DFT results

crystal	case	functional	remark	result
thermal ALD of Mo on Mo(321) from Mo(N(CH3)2)4, then SiH4	doses: 10 Pa for 2 s then 100 Pa for 10 s, with 5 s purges	a mean-field microkinetic model on rev-vdW-DF2 (worse than guessing on published processes)	this model missed its lab check; every site acts as a step edge in the model; the model has no sink for the precursor's carbon, so any that stays limits growth; saturation is unsure, as dense layers rebuild the surface; no growth of Mo, with solid MoSi2 favoured; that may be false, as this functional puts deposition too far uphill	net growth per cycle of molybdenum at a deposition temperature of 100 °C 0.00 atoms/nm²; net growth per cycle of molybdenum at a deposition temperature of 300 °C 0.00 atoms/nm²; net growth per cycle of molybdenum at a deposition temperature of 400 °C 0.00 atoms/nm²
thermal-mode ALD of Mo₃Si, step 1 Mo(CO)₆, step 2 SiH₃CH₃, on the Si-terminated Mo₃Si(110) growth surface	doses: 10 Pa for 2 s then 100 Pa for 10 s, with 5 s purges	a mean-field microkinetic model on r2SCAN+rVV10//rev-vdW-DF2 (worse than guessing on published processes)	this model missed its lab check; growth from the precursor alone may be false; the model has no sink for the precursor's carbon, so any that stays limits growth; saturation is unsure, as dense layers rebuild the surface; no growth of Mo3Si, with solid C favoured; that may be false, as this functional puts deposition too far uphill; not yet steady	net growth per cycle of molybdenum at a deposition temperature of 100 °C 0.00 atoms/nm²; net growth per cycle of silicon at a deposition temperature of 100 °C 0.00 atoms/nm²; net growth per cycle of molybdenum at a deposition temperature of 200 °C 0.00 atoms/nm²; net growth per cycle of silicon at a deposition temperature of 200 °C 0.00 atoms/nm²